At the G0W0@ωB97X-D3(BJ)//ωB97X-D3(BJ) level, gaseous Ru(OMe) (name: methoxoruthenium) (remark: not checked against measurements) shows a vertical ionization energy from occupied level 13 (counted from the HOMO, degenerate levels as one) of 14.7 eV, a vertical ionization energy from occupied level 14 (counted from the HOMO, degenerate levels as one) of 14.9 eV, a vertical ionization energy from occupied level 15 (counted from the HOMO, degenerate levels as one) of 21.1 eV and a vertical ionization energy from occupied level 16 (counted from the HOMO, degenerate levels as one) of 29.0 eV.
According to G0W0@ωB97X-D3(BJ)//ωB97X-D3(BJ), gaseous W(CF3)Cl5 (name: pentachloro(trifluoromethyl)tungsten) (remark: not checked against measurements) has a vertical ionization energy from occupied level 13 (counted from the HOMO, degenerate levels as one) of 15.3 eV, a vertical ionization energy from occupied level 14 (counted from the HOMO, degenerate levels as one) of 15.7 eV, a vertical ionization energy from occupied level 15 (counted from the HOMO, degenerate levels as one) of 15.8 eV, a vertical ionization energy from occupied level 16 (counted from the HOMO, degenerate levels as one) of 16.9 eV, a vertical ionization energy from occupied level 17 (counted from the HOMO, degenerate levels as one) of 19.4 eV and a vertical ionization energy from occupied level 18 (counted from the HOMO, degenerate levels as one) of 20.1 eV.
At the G0W0@ωB97X-D3(BJ)//ωB97X-D3(BJ) level, gaseous WCl3Br2 (name: dibromotrichlorotungsten) (remark: not checked against measurements) shows a vertical ionization energy from occupied level 13 (counted from the HOMO, degenerate levels as one) of 13.9 eV, a vertical ionization energy from occupied level 14 (counted from the HOMO, degenerate levels as one) of 14.1 eV, a vertical ionization energy from occupied level 15 (counted from the HOMO, degenerate levels as one) of 14.5 eV, a vertical ionization energy from occupied level 16 (counted from the HOMO, degenerate levels as one) of 15.1 eV, a vertical ionization energy from occupied level 17 (counted from the HOMO, degenerate levels as one) of 24.5 eV and a vertical ionization energy from occupied level 18 (counted from the HOMO, degenerate levels as one) of 24.5 eV.
At the G0W0@ωB97X-D3(BJ)//ωB97X-D3(BJ) level, gaseous VCl3(OtBu) (name: (tert-butoxo)trichlorovanadium) (remark: not checked against measurements) shows a vertical ionization energy from occupied level 13 (counted from the HOMO, degenerate levels as one) of 13.6 eV, a vertical ionization energy from occupied level 14 (counted from the HOMO, degenerate levels as one) of 13.7 eV, a vertical ionization energy from occupied level 15 (counted from the HOMO, degenerate levels as one) of 13.8 eV, a vertical ionization energy from occupied level 16 (counted from the HOMO, degenerate levels as one) of 14.2 eV, a vertical ionization energy from occupied level 17 (counted from the HOMO, degenerate levels as one) of 14.8 eV and a vertical ionization energy from occupied level 18 (counted from the HOMO, degenerate levels as one) of 16.2 eV.
At the G0W0@ωB97X-D3(BJ)//ωB97X-D3(BJ) level, gaseous SnH2Et (name: ethyldihydridotin) (remark: not checked against measurements) shows a vertical ionization energy from occupied level 13 (counted from the HOMO, degenerate levels as one) of 24.2 eV.
At the G0W0@ωB97X-D3(BJ)//ωB97X-D3(BJ) level, gaseous MoF2Cl4 (name: tetrachlorodifluoromolybdenum) (remark: not checked against measurements) shows a vertical ionization energy from occupied level 13 (counted from the HOMO, degenerate levels as one) of 25.3 eV, a vertical ionization energy from occupied level 14 (counted from the HOMO, degenerate levels as one) of 25.9 eV, a vertical ionization energy from occupied level 15 (counted from the HOMO, degenerate levels as one) of 36.1 eV and a vertical ionization energy from occupied level 16 (counted from the HOMO, degenerate levels as one) of 37.0 eV.
According to G0W0@ωB97X-D3(BJ)//ωB97X-D3(BJ), gaseous RuBr(CO)2 (name: bromodicarbonylruthenium) (remark: not checked against measurements) has a vertical ionization energy from occupied level 13 (counted from the HOMO, degenerate levels as one) of 16.5 eV, a vertical ionization energy from occupied level 14 (counted from the HOMO, degenerate levels as one) of 17.0 eV, a vertical ionization energy from occupied level 15 (counted from the HOMO, degenerate levels as one) of 19.6 eV, a vertical ionization energy from occupied level 16 (counted from the HOMO, degenerate levels as one) of 23.0 eV and a vertical ionization energy from occupied level 17 (counted from the HOMO, degenerate levels as one) of 35.4 eV.
According to G0W0@ωB97X-D3(BJ)//ωB97X-D3(BJ), gaseous ZrF2(NMe2) (name: (dimethylamido)difluorozirconium) (remark: not checked against measurements) has a vertical ionization energy from occupied level 13 (counted from the HOMO, degenerate levels as one) of 20.4 eV, a vertical ionization energy from occupied level 14 (counted from the HOMO, degenerate levels as one) of 23.4 eV, a vertical ionization energy from occupied level 15 (counted from the HOMO, degenerate levels as one) of 27.7 eV, a vertical ionization energy from occupied level 16 (counted from the HOMO, degenerate levels as one) of 33.7 eV, a vertical ionization energy from occupied level 17 (counted from the HOMO, degenerate levels as one) of 34.8 eV and a vertical ionization energy from occupied level 18 (counted from the HOMO, degenerate levels as one) of 36.6 eV.
According to G0W0@ωB97X-D3(BJ)//ωB97X-D3(BJ), gaseous c-C4H6F2 (name: 1,1-difluorocyclobutane) (remark: not checked against measurements) has a vertical ionization energy from occupied level 13 (counted from the HOMO, degenerate levels as one) of 22.2 eV, a vertical ionization energy from occupied level 14 (counted from the HOMO, degenerate levels as one) of 22.7 eV, a vertical ionization energy from occupied level 15 (counted from the HOMO, degenerate levels as one) of 27.2 eV, a vertical ionization energy from occupied level 16 (counted from the HOMO, degenerate levels as one) of 37.1 eV and a vertical ionization energy from occupied level 17 (counted from the HOMO, degenerate levels as one) of 38.9 eV.
At the G0W0@ωB97X-D3(BJ)//ωB97X-D3(BJ) level, gaseous RuClBr (name: bromochlororuthenium) (remark: not checked against measurements) shows a vertical ionization energy from occupied level 13 (counted from the HOMO, degenerate levels as one) of 23.8 eV and a vertical ionization energy from occupied level 14 (counted from the HOMO, degenerate levels as one) of 24.6 eV.
At the G0W0@ωB97X-D3(BJ)//ωB97X-D3(BJ) level, gaseous TiCl3(NHtBu) (name: (tert-butylamido)trichlorotitanium) (remark: not checked against measurements) shows a vertical ionization energy from occupied level 13 (counted from the HOMO, degenerate levels as one) of 14.8 eV, a vertical ionization energy from occupied level 14 (counted from the HOMO, degenerate levels as one) of 15.8 eV, a vertical ionization energy from occupied level 15 (counted from the HOMO, degenerate levels as one) of 16.0 eV, a vertical ionization energy from occupied level 16 (counted from the HOMO, degenerate levels as one) of 16.7 eV, a vertical ionization energy from occupied level 17 (counted from the HOMO, degenerate levels as one) of 19.1 eV and a vertical ionization energy from occupied level 18 (counted from the HOMO, degenerate levels as one) of 22.9 eV.
At the G0W0@ωB97X-D3(BJ)//ωB97X-D3(BJ) level, gaseous Zn(OiPr) (name: isopropoxozinc) (remark: not checked against measurements) shows a vertical ionization energy from occupied level 13 (counted from the HOMO, degenerate levels as one) of 17.3 eV, a vertical ionization energy from occupied level 14 (counted from the HOMO, degenerate levels as one) of 19.2 eV, a vertical ionization energy from occupied level 15 (counted from the HOMO, degenerate levels as one) of 22.4 eV, a vertical ionization energy from occupied level 16 (counted from the HOMO, degenerate levels as one) of 24.2 eV and a vertical ionization energy from occupied level 17 (counted from the HOMO, degenerate levels as one) of 29.5 eV.
According to G0W0@ωB97X-D3(BJ)//ωB97X-D3(BJ), gaseous IrCp(cod) (name: (1,5-cyclooctadiene)(cyclopentadienyl)iridium) (remark: not checked against measurements) has a vertical ionization energy from occupied level 13 (counted from the HOMO, degenerate levels as one) of 14.1 eV, a vertical ionization energy from occupied level 14 (counted from the HOMO, degenerate levels as one) of 14.8 eV, a vertical ionization energy from occupied level 15 (counted from the HOMO, degenerate levels as one) of 15.2 eV, a vertical ionization energy from occupied level 16 (counted from the HOMO, degenerate levels as one) of 16.1 eV, a vertical ionization energy from occupied level 17 (counted from the HOMO, degenerate levels as one) of 16.7 eV and a vertical ionization energy from occupied level 18 (counted from the HOMO, degenerate levels as one) of 17.7 eV.
According to G0W0@ωB97X-D3(BJ)//ωB97X-D3(BJ), gaseous tfac (name: the neutral radical of the trifluoroacetylacetonato ligand) (remark: not checked against measurements) has a vertical ionization energy from occupied level 13 (counted from the HOMO, degenerate levels as one) of 16.2 eV, a vertical ionization energy from occupied level 14 (counted from the HOMO, degenerate levels as one) of 16.2 eV, a vertical ionization energy from occupied level 15 (counted from the HOMO, degenerate levels as one) of 16.3 eV, a vertical ionization energy from occupied level 16 (counted from the HOMO, degenerate levels as one) of 16.6 eV, a vertical ionization energy from occupied level 17 (counted from the HOMO, degenerate levels as one) of 16.8 eV and a vertical ionization energy from occupied level 18 (counted from the HOMO, degenerate levels as one) of 16.9 eV.
At the G0W0@ωB97X-D3(BJ)//ωB97X-D3(BJ) level, gaseous Co(PF3)3 (name: tris(trifluorophosphine)cobalt) (remark: not checked against measurements) shows a vertical ionization energy from occupied level 13 (counted from the HOMO, degenerate levels as one) of 15.9 eV, a vertical ionization energy from occupied level 14 (counted from the HOMO, degenerate levels as one) of 16.4 eV, a vertical ionization energy from occupied level 15 (counted from the HOMO, degenerate levels as one) of 17.5 eV, a vertical ionization energy from occupied level 16 (counted from the HOMO, degenerate levels as one) of 18.6 eV, a vertical ionization energy from occupied level 17 (counted from the HOMO, degenerate levels as one) of 18.9 eV and a vertical ionization energy from occupied level 18 (counted from the HOMO, degenerate levels as one) of 19.5 eV.